CCSD(T)//ωB97X-D3(BJ) gives the gas-phase dissociative ionization e⁻ + VCl3(NHMe) → VCl3 + NHMe⁺ (rearranged) + 2 e⁻ (remark: not checked against measurements; some of this molecule's thresholds have a large triples correction) a thermochemical threshold E_th(0 K) of 9.12 eV. r²SCAN-D4//ωB97X-D3(BJ) predicts that the gas-phase dissociative ionization e⁻ + Zn(NMe2) → Zn + NMe2⁺ (rearranged) + 2 e⁻ (remark: not checked against measurements) has a thermochemical threshold E_th(0 K) of 6.42 eV.